First-principles data

Compound  Symmetry  Method  Result
Zr2TaC2  C2/c  WC  density of states within about 0.2 eV of the Fermi level 0.401 states/eV per atom
ScPt5P  P4/mmm  HSE06  density of states within about 0.2 eV of the Fermi level 0.127 states/eV per atom; shear modulus (Hill average) 77.60 GPa; Young's modulus (Hill average) 209.3 GPa; elastic constant C11 328.9 GPa; elastic constant C12 215.7 GPa; elastic constant C13 148.9 GPa